Calculated properties

ZrO2:Sc (6.25 cat%) in the monoclinic P21/c phase with compensating V_O on 1.56% of sites, in-plane lattice fixed to the polar phase's (001) plane at -1% biaxial strain, most stable orientation of this phase, one Zr30Sc2O63 special quasirandom structure by r2SCAN+rVV10 => density 5.789 g/cc, effective polar phonon frequency 361 cm^-1
GaN (wurtzite), Ca content 16.7% and Hf content 16.7% of cation sites, zero pressure, one Ga32Ca8Hf8N48 SQS by GGA-PBEsol (remark: not checked against measurements) => stiffened longitudinal acoustic velocity along c 5.99 km s⁻¹
low-density amorphous InGaZnO4 (5.53 g/cm³), O atom (bonded to 4 In; to 3 In without the defect; 2.91 Å from the defect) at an O vacancy holding one H (charge -1; as H on metal; the missing O was bonded to 1 In, 1 Ga and 1 Zn; nearest metals Zn at 1.8 Å, In at 2.4 Å, Ga at 2.8 Å, In at 2.9 Å and Zn at 3.0 Å) by HSE06 on r2SCAN geometries (remark: such values missed their lab check; a learned potential made the glass; metals trap two of the electrons, and in HSE06 such forms are almost never as stable as charge +1; includes a lasting rearrangement of the glass) => ¹⁷O quadrupolar coupling constant C_Q 1.69 MHz
copper (Cu) [Fm-3m], (111) cleavage through a layer of interstitial H, H areal density 18.09 nm⁻², i.e. 1 per 2D primitive cell, uncharged cell, interlayer spacing 2.06 Å at the cut by r2SCAN+rVV10 on r2SCAN geometries (remark: not checked against measurements) => Griffith work of fracture after relaxation (both fracture surfaces together) 1.889 J m-2
Ti at the Σ3 (111)[1-10] symmetric tilt grain boundary in bcc Mo, substituting for Mo, 1.45 solute atoms per nm² by r²SCAN (remark: the solute's site lies off the boundary plane) => minimum Ti–Mo separation 2.69 Å, Q_Bader of solute Ti 1.21 e, expansion normal to the boundary relative to the clean boundary -0.01 Å
non-crystalline HfO2 with 6.7 surface OH groups per square nanometer, CF3COOH adsorbed, lateral cell area: 1.19 nm² by r2SCAN+rVV10 (remark: one patch of a glass that a learned potential made) => adsorption-induced change in cell dipole moment, positive with the positive end outward -0.04 e Å, shift in the adsorption energy due to zero-point vibrations 0.00 eV, harmonic-limit adsorption entropy at 250 °C, 1 bar -193 J/(mol K)
dipalladium silicide (Pd2Si) [P-62m], exchange of a host Si atom with a neighboring Si vacancy, 3.5 Å hop between symmetry-equivalent Si sites (Wyckoff 1b), jump vector (0, 0, 1) in fractional coordinates by r2SCAN + a wind-force scattering model (remark: this method missed its lab check; the crystal distorts easily, so it may depend on the cell; may depend on the cell's size; another atom leaves its site on the way; its sign is often wrong in transition metals) => K (= Z*w·ρ, j ∥ jump direction, negative along the electron flow) 75 μΩ-cm
clean W(110), Mo(CO)6 adsorbed on a full inhibitor layer of benzaldehyde (bound by benzaldehyde → C7H5O* + ½ H2; 2.0 per nm²), less one molecule per cell,, lateral cell area: 1.48 nm² by transition-state theory on r2SCAN+rVV10 (remark: not checked against measurements; the adsorbed molecule has taken so much charge that it has all but reacted; with estimated vibrations) => Arrhenius activation energy of molecular desorption at 250 °C 5.43 eV, log10(ν_des / s⁻¹) for desorption of the intact molecule at 250 °C 19.5, log10 of the molecular desorption rate constant in s⁻¹ at 150 °C -45.2, log10 of the molecular desorption rate constant in s⁻¹ at 250 °C -32.8, log10 of the molecular desorption rate constant in s⁻¹ at 350 °C -24.4
CF2 adsorbed on bare Ti(0001), coverage 0.84 per nm², intact by r2SCAN+rVV10 (remark: the slab's magnetism is unchecked; the slab's magnetism is probably much exaggerated; at best metastable, as a reacted form is lower in r2SCAN+rVV10) => min. d(C–Ti), adsorbate C to surface Ti 2.08 Å, min. d(F–Ti), adsorbate F to surface Ti 2.15 Å, largest change in C-F bond length on adsorption 0.152 Å
Bi single atom on pristine 1H-phase MoSe2 monolayer, free-standing by RPBE on r2SCAN+rVV10 geometries (remark: the same calculation in r2SCAN+rVV10 missed its lab check) => binding energy at the global-minimum site with respect to the free atom, positive if bound -0.04 eV, ETS − E_free atom for penetration through the sheet 6.04 eV
beta-trisilicon tetranitride, boron-for-nitrogen substitution (B_N), substitutional on Wyckoff site 2c, surrounded by 3 silicon atoms at a mean 1.73 Å, atoms taken from and returned to the pure elements by r2SCAN with HSE06 band edges (remark: not checked against measurements) => defect formation energy E^f for a mid-gap Fermi level 4.68 eV, equilibrium charge state for a mid-gap Fermi level 0.00 e
amorphous InGaZnO_x (In/Ga/Zn molar ratio 5/1/6), Zn atom (bonded to 4 O at 1.94 to 2.07 Å), defect-free, melt-quenched sample 4 by r2SCAN with semicore states (remark: such values missed their lab check; a learned potential made the glass) => ⁶⁷Zn quadrupole coupling constant (C_Q) -25.5 MHz
wurtzite AlN [P63mc], As on N's site, in its lowest form at each charge by HSE (remark: not checked against measurements) => ΔEf (q = 0) at a hydrostatic volume change ΔV/V0 = -1.5% 354 meV, ΔEf (q = 0) at a hydrostatic volume change ΔV/V0 = +1.5% -346 meV, change in defect formation energy at -2% biaxial strain in the (001) plane for charge state 0 699 meV, change in defect formation energy at +2% biaxial strain in the (001) plane for charge state 0 -688 meV, ΔE_form (-1% strain, uniaxial stress ∥ [100], q = 0, most stable orientation) 122 meV, ΔE_form (+1% strain, uniaxial stress ∥ [100], q = 0, most stable orientation) -125 meV
isolated neutral Li–Li diatomic system, lowest-energy spin-unrestricted solution found by scalar-relativistic PBE0 (remark: unlike r2SCAN's) => net number of unpaired electrons at 0.5 Å 0.00, net number of unpaired electrons at 1.3 Å 0.00
diamond cubic Si [Fd-3m], Co on Si's site, charge -1, spin 1, about Cs symmetry, nucleus: Co with 4 Si at 2.31 to 2.33 Å, part of the defect and with the most spin by PBEsol on HSE06 geometries => N↑ − N↓ in the atom's Voronoi cell 1.016 electrons
an isolated pair of neutral K and Se atoms, lowest electronic state found, relative to the separate atoms by scalar-relativistic CCSD(T) (remark: not checked against measurements) => interaction energy at a separation of 0.4 Å 2322.7 eV, interaction energy at a separation of 0.45 Å 1692.7 eV, interaction energy at a separation of 0.5 Å 1218.6 eV, interaction energy at a separation of 0.6 Å 678.4 eV, interaction energy at a separation of 0.7 Å 415.3 eV, interaction energy at a separation of 0.8 Å 270.8 eV